Computed values

1. α-quartz SiO2 [P3221], Al on Si's site next to S on O's site, charge +3, C1 symmetry: DFT (r2SCAN) (remark: the structure may be metastable in r2SCAN) minimum S-O bond distance at the defect site 1.571 Å, net μ_spin 0 μ_B